With r2SCAN, we obtain for double perovskite Sr2ScSbO6 (P21/c) a bulk modulus K of 159 GPa.

With r2SCAN+rVV10, we obtain for tetragonal BaMnAsF (P4/nmm) a bulk modulus K of 56 GPa.

With r2SCAN, we obtain for tetragonal SrCa2F6 (I4/mmm) a bulk modulus K of 84 GPa.

With r2SCAN, we obtain for LiWRu2 (Fm-3m) a bulk modulus K of 239 GPa.

With LDA, we obtain for orthorhombic MnAl6 a bulk modulus K of 114 GPa.

Calculations on trigonal HgCd4Se5 (P3m1) with r2SCAN+rVV10 yield a bulk modulus K of 54 GPa.

With r2SCAN, we obtain for tetragonal Fe47NiGe16 (I4/mmm) a bulk modulus K of 165 GPa.

Calculations on rhombohedral CdAlSbTe (R3m) with r2SCAN+rVV10 yield a bulk modulus K of 49 GPa.

Calculations on Ti4Ni2O (Fd-3m) with r2SCAN yield a bulk modulus K of 170 GPa.

Calculations on Ta4NbV3 (Pmmm) with r2SCAN yield a bulk modulus K of 166 GPa.

With r2SCAN, we obtain for tetragonal NiRhAl2 (P4/mmm) a bulk modulus K of 194 GPa.

With r2SCAN, we obtain for Ruddlesden–Popper Ba3Zr2O7 a bulk modulus K of 130 GPa.

Calculations on orthorhombic La4Pd3Sn (Pmm2) with r2SCAN+rVV10 yield a bulk modulus K of 68 GPa.

With r2SCAN, we obtain for monoclinic CuSi23O48 (C2) a bulk modulus K of 38 GPa.

With r2SCAN, we obtain for Ba2Ca2(PO4)2(SeO3) (P21/c) a bulk modulus K of 39 GPa.

With r2SCAN, we obtain for orthorhombic Y2Zn3 (Cmcm) a bulk modulus K of 69 GPa.